| Crystal | Symmetry | System | experiment | Method | Result |
|---|---|---|---|---|---|
| MgCdSSe | Pmn21 | (100) surface, 4.2 Å film | - | HSE | EA 3.18 eV |
| Cu₂CdSnTe₄ (copper cadmium tin telluride) | No. 121 | - | a = 6.198, c = 12.256 Å (tetragonal) | r²SCAN | a 6.255 angstrom; cell length c 12.37 angstrom |
| La₂CuSi₂ (lanthanum copper silicide) | No. 12 | Sn dopant on a Si site (3-fold site), on 1 of 12 sublattice sites | - | GGA-PBEsol | ΔE_sub 0.43 eV |
| Hf₃Ti₂C₂N₃ | No. 166 | neutral Ti-on-Hf antisite defect (next to 6 C), 40 atoms per supercell, pure elements as reference | - | SevenNet-l3i5 (machine-learned potential) | energy of formation 0.17 eV |